Computed values

gas-phase conversion of HfH2Cl2 to HfH3Cl via protonolysis by H2 with release of HCl by ωB97X-D3(BJ) → d(Hf–H) of the new bond in the first product 1.85 angstrom, BO_Mayer(Hf–H) of the new bond in product 1 0.97, Hf Hirshfeld charge (first product) 0.72 e, distance between the newly bonded H and Cl atoms in the second product 1.28 angstrom, Mayer bond order between the newly bonded H and Cl atoms in the second product 0.99